Computed values

| Formula | Space group | System | Theory | Density of states within about 0.4 eV of the Fermi energy [states/eV per atom] | E − E(Pmm2 order, 25% unlike pairs) [meV atom⁻¹] |
|---|---|---|---|---|---|
| TaNbN₂ | Pmm2, no. 25 | Pmm2 configuration, 33% heteroatomic pairs | r2SCAN | 0.121 | -0.870 |